DFT results

Formula  Space group  Functional  Remark  Result
YScH2Br4  Pm  G0W0 with the Bethe-Salpeter equation (from r2SCAN)  estimated for the indirect exciton, with the direct one at 4.25 eV  calculated optical gap by G0W0 and the Bethe-Salpeter equation 4.14 eV
LiAlO2  P41212  G0W0 with the Bethe-Salpeter equation (from r2SCAN)  -  calculated optical gap by G0W0 and the Bethe-Salpeter equation 7.34 eV; energy of the lowest direct exciton by G0W0 and the Bethe-Salpeter equation 7.34 eV; calculated binding energy of the exciton that the optical gap counts 0.90 eV
monazite-type CaSO4  P21/c  G0W0 with the Bethe-Salpeter equation (from r2SCAN)  estimated for the indirect exciton, with the direct one at 9.05 eV  calculated optical gap by G0W0 and the Bethe-Salpeter equation 8.94 eV
BaBeSi2O6  P21  G0W0 with the Bethe-Salpeter equation (from r2SCAN)  -  calculated optical gap by G0W0 and the Bethe-Salpeter equation 7.75 eV; energy of the lowest direct exciton by G0W0 and the Bethe-Salpeter equation 7.79 eV; calculated binding energy of the exciton that the optical gap counts 0.75 eV
CsAlI4  I-4  G0W0 with the Bethe-Salpeter equation (from r2SCAN)  estimated for the indirect exciton, with the direct one at 4.92 eV  calculated optical gap by G0W0 and the Bethe-Salpeter equation 4.76 eV
vaterite LuBO3  C2/c  G0W0 with the Bethe-Salpeter equation (from r2SCAN)  estimated for the indirect exciton, with the direct one at 7.48 eV  calculated optical gap by G0W0 and the Bethe-Salpeter equation 7.38 eV
LiCuO  I4/mmm  G0W0 with the Bethe-Salpeter equation (from r2SCAN)  estimated for the indirect exciton, with the direct one at 2.06 eV  calculated optical gap by G0W0 and the Bethe-Salpeter equation 1.30 eV
TlLaSe2  R-3m  G0W0 with the Wannier-Mott model (from r2SCAN)  estimated for the indirect exciton, with the direct one at 2.90 eV, and with the binding by the Wannier-Mott model  calculated optical gap by G0W0 and the Bethe-Salpeter equation 2.36 eV